Calculated properties

Crystal & Symmetry & Case & Method & Remark & Result \\
\hline
PbY$_6$Ge$_3$Si$_4$ & P1, triclinic & - & PBEsol & - & density of states within about 0.4 eV of the Fermi level 0.435 states/eV per atom; energy of mixing from Y3Ge2Si2 and Y3Pb2Si2 in the C2/m structure 16.39 meV/atom \\
Al$_2$Ag$_3$Sc & P6$_3$/mmc, hexagonal & Nb substitutional on Sc, sublattice concentration 1/6 & mBEEF & - & density of states within about 0.4 eV of the Fermi level 0.394 states/eV per atom \\
BiYLa & P4/nmm, tetragonal & neutral La vacancy, 24-atom supercell & PBEsol & - & density of states within about 0.4 eV of the Fermi level 1.163 states/eV per atom \\
Co$_5$Ca & P6/mmm, hexagonal & Ta substitutional on Ca, sublattice concentration 1/6 & r2SCAN & - & density of states within about 0.4 eV of the Fermi level 0.851 states/eV per atom; spin polarisation near the Fermi level -62.70 %; net spin moment of the cell 50.46 μB; largest spin moment on one atom 1.910 μB \\
In5AlN4As2 & P3m1 & Pb substituting for In (site 1 of 5), 1 in 15 & PBEsol & - & density of states within about 0.4 eV of the Fermi level 0.189 states/eV per atom \\
Ni$_3$MnTe$_4$ & P-43m, cubic & - & r2SCAN & not the ground state & density of states within about 0.4 eV of the Fermi level 0.801 states/eV per atom; spin polarisation near the Fermi level 9.76 %; largest spin moment on one atom 3.691 μB \\
Ag$_3$Au$_{12}$Pd & P4/mmm, tetragonal & neutral Au vacancy (site 5 of 5), 32-atom supercell & HSE12s & - & density of states within about 0.4 eV of the Fermi level 0.246 states/eV per atom \\
Pt$_2$Ni$_3$Rh$_3$Ag & Cm, monoclinic & - & HSE06 & - & density of states within about 0.4 eV of the Fermi level 0.446 states/eV per atom; spin polarisation near the Fermi level -46.12 %; largest spin moment on one atom 1.345 μB; energy of mixing from AgRh3Pt5 and AgRh3Ni5 in the Fmm2 structure -91.71 meV/atom \\
Ba2Au4In3Sb & P-4m2 & neutral Au vacancy (site 1 of 3), 30-atom cell & r2SCAN & - & density of states within about 0.4 eV of the Fermi level 0.477 states/eV per atom \\
NiAs-type aluminium arsenide & P6$_3$/mmc, hexagonal & - & PBEsol+D3(BJ) & - & density of states within about 0.4 eV of the Fermi level 0.231 states/eV per atom \\
hcp Ni & P63/mmc & Ir substituting for Ni, 6.25% Ir & PBEsol & - & density of states within about 0.4 eV of the Fermi level 1.628 states/eV per atom; spin polarisation near the Fermi level -57.24 %; net spin moment of the cell 9.966 μB; largest spin moment on one atom 0.712 μB \\
PtSc$_3$C & Imma, orthorhombic & neutral antisite Pt on the Sc sublattice (15-fold site), 30-atom supercell & HSE06 & - & density of states within about 0.4 eV of the Fermi level 0.471 states/eV per atom \\